First-principles data

* hexagonal gallium monophosphide, +1.6% uniaxial strain along [11-20]: MS1 energy difference ΔE with respect to the unstrained lattice 3.114 meV atom⁻¹, applied uniaxial stress (σ > 0 for tension) 2.721 GPa
* triclinic CsKSb₂SSe₃ (P1, #1), -2.25% biaxial strain in the (001) plane: r²SCAN energy difference ΔE with respect to the unstrained lattice 2.461 meV atom⁻¹, avg. in-plane stress (+ = tension) -0.484 GPa
* trigonal HfSn₂O₆ (P-31m, #162), -1.2% uniaxial strain along [0001]: PBEsol energy difference ΔE with respect to the unstrained lattice 0.806 meV atom⁻¹, applied uniaxial stress (σ > 0 for tension) -1.765 GPa
* wurtzite beryllium telluride, -0.75% biaxial strain in the (11-20) plane: PBEsol energy difference ΔE with respect to the unstrained lattice 1.274 meV atom⁻¹, avg. in-plane stress (+ = tension) -1.050 GPa